First-principles data

RPBE predicts that HfSiC₂ (P-4m2) has a formation energy from the elements of 0.0 eV/atom. SCAN gives fluorite HfO₂ (remark: doubtful: it includes the strain energy of another functional's geometry) a formation energy from the elements of -3.8 eV/atom. When HfO2 (phase not stated) is measured, the formation enthalpy is -271.5 kcal/mol (298 K). DFT (PBE) predicts that Na₃H₆PO₇ (R3) has a formation energy from the elements of -1.6 eV/atom. r2SCAN meta-GGA gives Y₂LiNaS₄ (P1) (chemically ordered, P1) a formation energy from the elements of -2.1 eV/atom. r2SCAN meta-GGA gives GaBNAs (R3m) (remark: doubtful: it includes the strain energy of another functional's geometry) a formation energy from the elements of -0.4 eV/atom. DFT (PBEsol) predicts that Ga3PAs2 (P3m1) has a formation energy from the elements of -0.3 eV/atom. r2SCAN meta-GGA gives a sheet of Pt₂SnSe₆ a formation energy from the elements of -0.4 eV/atom. DFT (PBEsol) predicts that Mg₄S₂SeTe (Cmmm) has a formation energy from the elements of -1.2 eV/atom.